Computed values

formula; space group; case; method; remark; average electron effective mass [m_e]
Zn₆TaV₃O₁₆; Cm; -; AK13; doubtful; 4.56
SrMg₂AsP; P3m1; superlattice with 1/1 periodicity; r2SCAN; -; 0.39